DFT results

When a Zn atom (bonded to 5 O; 3.29 Å from the defect) at an O vacancy holding two H (charge 0; as two H on metals; the missing O was bonded to 1 In, 2 Ga and 1 Zn; nearest metals Ga at 1.8 Å, Ga at 2.1 Å, In at 2.1 Å, Zn at 2.6 Å and Zn at 3.6 Å) in amorphous In-Ga-Zn-O (In:Ga:Zn = 1:2:1) is calculated with r2SCAN meta-GGA (remark: not checked against measurements; a learned potential made the glass; with the core hole its sign may differ), the Zn 1s binding energy shift without final-state effects, relative to the Zn average in the defect-free film is -0.29 eV and the initial-state contribution to the Zn 1s binding energy shift, referenced to the same atom with no defect present is -0.15 eV.